DFT results

fcc cobalt was studied in GGA-PBEsol, where its bulk modulus equals 238 GPa. Experimentally, it has a bulk modulus of 187 GPa (fcc).
Within SevenNet-l3i5 (machine-learned potential), CoAu2InSn in P3m1 (remark: without LO-TO splitting) is found to have a highest zone-center phonon frequency of 141 cm⁻¹.